Computed values

bare (110) facet of IrO2, etch step *OH + *OH → *O + H2O(g) (H2O forming from OH and a neighbouring OH; once the site has reacted with 2 HF), 1.20 nm² surface cell | r²SCAN+rVV10 (remark: the initial surface may have a lower form) | ZPE correction to the activation energy: -0.19 eV